## ScTa5 [#12]
PBEsol results
density of states within about 0.2 eV of the Fermi level: 1.359 states/eV per atom
shear modulus (Hill average): 55.98 GPa
Young's modulus (Hill average): 150.2 GPa
Poisson's ratio (Hill average): 0.342
longitudinal speed of sound in a polycrystal: 4.034 km/s
transverse speed of sound in a polycrystal: 1.977 km/s

## Mg2HfPb [#123], [100], [001] shear strain component = +4.5%
MS0 results
density of states within about 0.2 eV of the Fermi level: 0.452 states/eV per atom
mean Fermi velocity: 6.071 10⁵ m/s
energy relative to the unstrained cell: 6.714 meV/atom
shear stress: 2.186 GPa

## CoReAs2 [#194]
r2SCAN results
density of states within about 0.2 eV of the Fermi level: 0.618 states/eV per atom
shear modulus (Hill average): 55.12 GPa
Young's modulus (Hill average): 150.8 GPa
elastic constant C11: 213.8 GPa
elastic constant C12: 179.6 GPa
elastic constant C13: 151.6 GPa

## NiRh7Pd2 [#5], under biaxial strain of -0.8% in the (001) plane
r2SCAN results
density of states within about 0.2 eV of the Fermi level: 1.330 states/eV per atom
spin polarisation near the Fermi level: -4.30 %
largest spin moment on one atom: 0.939 μB

## Co3Ni [#194], under 8 GPa
PBEsol results
density of states within about 0.2 eV of the Fermi level: 0.661 states/eV per atom
spin polarisation near the Fermi level: -51.98 %
largest spin moment on one atom: 1.593 μB

## V3TeSe5 [Cm]
rVV10 results
density of states within about 0.2 eV of the Fermi level: 0.564 states/eV per atom

## YTiPt2 [#123]
LDA (VWN) results
density of states within about 0.2 eV of the Fermi level: 0.797 states/eV per atom
mean Fermi velocity: 3.750 10⁵ m/s

## Ti2PtCuAl2 [#187], uniaxially strained by -2.4% along [1-100]
r2SCAN results
density of states within about 0.2 eV of the Fermi level: 0.852 states/eV per atom
energy relative to the unstrained cell: 5.803 meV/atom
uniaxial stress, positive in tension: -5.009 GPa

## Hf4CdGaN2 [P-6m2]
HSE06 results
density of states within about 0.2 eV of the Fermi level: 0.262 states/eV per atom

## B2 NiTi [#221], under 16 GPa
TPSS results
density of states within about 0.2 eV of the Fermi level: 1.292 states/eV per atom
mean Fermi velocity: 3.677 10⁵ m/s

## NbMo [#166]
TPSS results
density of states within about 0.2 eV of the Fermi level: 0.878 states/eV per atom
mean Fermi velocity: 5.886 10⁵ m/s

## Ta2Mo5 [#166], under biaxial strain of -1% in the (10-10) plane
r2SCAN results
density of states within about 0.2 eV of the Fermi level: 0.437 states/eV per atom
energy relative to the unstrained cell: 4.158 meV/atom
mean in-plane stress, positive in tension: -4.001 GPa